Calculated properties

crystal  theory  remark  transition-state Zr–I bond length for the bond being broken [Å]  r(I···H) of the newly forming bond in the transition structure [Å]  imaginary frequency of the transition state (magnitude, rigid slab) [cm⁻¹]  total net Bader charge of the adsorbed species in the TS geometry [e]  change in forward activation energy on including zero-point energy [eV]
reaction ZrI4* + H* → ZrI3* + HI* on Si-terminated ZrSi2(021) (axes c < a < b)  rev-vdW-DF2  the saddle is mainly another motion than the bond's breaking  4.26  1.64  88  0.07  -0.04